DFT results

compound, case, method, remark, result
clean TiN(100) surface, "surface Ti atom (bonded to 5 N, and to C of the adsorbate; 0.1 Å above the adsorbate-free surface's top heavy atom) beside the adsorbed product of the step GaMe3 → GaMe2* + Me*, coverage 0.86 × 10¹⁴ cm⁻²", r²SCAN on r²SCAN+rVV10 geometries, the program warned about the relaxation's electronic state; the product may have lower forms, "Bader charge of Ti (ground state) 1.93 e; Bader charge of Ti (with the core hole, counting its charge) 1.55 e"
tetragonal TiSrO3, "Au substituting for Ti, charge -3, atom: Ti with 6 O at 1.75 to 2.10 Å, 4.6 Å from the defect", r2SCAN, -, Bader charge of Ti (ground state) 2.23 e; change in the Bader charge of Ti (from the perfect crystal) -0.06 e
bare Ti(0001) slab, "surface Ti atom (bonded to H and 9 Ti, and to S of the adsorbate; 0.1 Å below the adsorbate-free surface's top heavy atom) beside reacted EtSH (split into C2H5S (on Ti) and H (on Ti)), coverage 0.84 × 10¹⁴ cm⁻²", r²SCAN on r²SCAN+rVV10 geometries, other products may be lower, "Bader charge of Ti (ground state) 0.34 e; Bader charge of Ti (with the core hole, counting its charge) -0.32 e"
"chlorinated rutile TiO2(110), with 2.6 terminal Cl and 2.6 bridging Cl per nm²", "surface Ti atom (bonded to 5 O, and to F of the adsorbate; 2.2 Å below the adsorbate-free surface's top heavy atom) beside reacted F2 (split into 2 × F (on Ti)), coverage 0.87 per nm²", r²SCAN on r²SCAN+rVV10 geometries, other products may be lower, Bader charge of Ti (ground state) 2.37 e
pristine Si0.5Ge0.5(100) with buckled dimers in a p(2×2) arrangement, "Ti atom (in Cl3Ti; bonded to 3 Cl, and to 2 Ge and 2 Si of the surface) of reacted TiCl4 (split into Cl3Ti (on Ge and Si) and Cl (on Si)), coverage 0.82 × 10¹⁴ cm⁻²", r²SCAN on r²SCAN+rVV10 geometries, one random arrangement of the alloy; other products may be lower, Bader charge of Ti (ground state) 1.65 e
"InGaZnO4 (amorphous, 6.9 surface OH per nm²)", "Ti atom (in C6H14O2Ti; bonded to 2 O, and to 2 O of the surface) of the adsorbed product of the step O-H* + O-Ti(OiPr)3* → (O)2Ti(OiPr)2* + iPrOH (earlier: Ti(OiPr)4 binds at O-H and loses OiPr as iPrOH), coverage 0.86 × 10¹⁴ cm⁻²", r²SCAN on r²SCAN+rVV10 geometries, "one small patch, and a learned potential made the glass; the surface is metastable, as it has a lower form; the product may have lower forms", "Bader charge of Ti (ground state) 2.22 e; Bader charge of Ti (with the core hole, counting its charge) 2.02 e; adsorbate's gain of Bader electrons with the core hole (which overstates the charge transfer) 0.61"
"Si(100)-(2×1) with every dimer capped by one OH and one H, the OH groups aligned on one side of the row", "Ti atom (in C4H12O4Ti; bonded to 4 O, and to O of the surface) of reacted Ti(OMe)4 (turned into C4H13O5Ti (with OH from the slab, on Si)), coverage 0.85 × 10¹⁴ cm⁻²", r²SCAN on r²SCAN+rVV10 geometries, "the surface is metastable, as it has a lower form; other products may be lower", Bader charge of Ti (ground state) 2.26 e
TiN(001)/a-SiO2/TiN(001) (+1.7 O/nm²), Ti atom (bonded to 5 N at 2.06 to 2.15 Å and 1 O at 2.12 Å; bonded to the added O; 2.2 Å into the electrode from the electrode's outer plane) at O on N's site (in the electrode's outer plane) in a stack, r2SCAN, one small model of the interface, Bader charge of Ti (ground state) 1.86 e